{"formula": "β-gallium(III) oxide", "case": "Mn dopant on a Ga site, charge -1, spin 5/2, on the Ga site with 6 O at a mean 2.00 Å, about Cs symmetry, nucleus: Mn with 6 O at 2.06 to 2.25 Å, part of the defect and with the most spin", "xc": "r2SCAN on HSE06 geometries", "remark": "transition-metal guests' couplings missed their lab check; the orbital term is left out, and may be large", "isotropic hyperfine constant a of ⁵⁵Mn [MHz]": -130, "A_aniso(⁵⁵Mn) (A∥ = A_iso + 2A_aniso) [MHz]": -0.89}
{"formula": "A-lanthana", "case": "Mn dopant on a La site, charge -1, spin 5/2, about C3v symmetry, nucleus: Mn with 4 O at 2.08 to 2.15 Å, part of the defect and with the most spin", "xc": "DD-PBE0 on HSE06 geometries", "remark": "transition-metal guests' couplings missed their lab check; the orbital term is left out, and may be large", "isotropic hyperfine constant a of ⁵⁵Mn [MHz]": -115, "A_aniso(⁵⁵Mn) (A∥ = A_iso + 2A_aniso) [MHz]": -1.80}
{"formula": "gallium nitride (GaN)", "case": "Mn–F complex (Mn_{Ga}–F_{i}), charge +1, spin 1, about Cs symmetry, nucleus: Mn with 1 F at 1.85 Å and 4 N at 1.87 to 1.91 Å, part of the defect and with the most spin", "xc": "HSE06", "remark": "transition-metal guests' couplings missed their lab check; may be spin-contaminated; the orbital term is left out, and may be large", "isotropic hyperfine constant a of ⁵⁵Mn [MHz]": -73.5, "A_aniso(⁵⁵Mn) (A∥ = A_iso + 2A_aniso) [MHz]": 4.39}